Task: estimate the PET-OMAD-S (machine-learned potential) result for Pt4S3Se [I-42m, No. 121] (remark: doubtful: the cell and its end members may not have kept one structure).
Answer: energy relative to the composition-weighted average of PtS and PtSe in their P42/mmc forms 12.97 meV/atom